Computed values

formula  symmetry  system  method  surface energy of the most stable (111) termination [J m-2]
cubic CsH  Pm$\bar{3}$m  face: (1 1 1)  r2SCAN+rVV10  0.30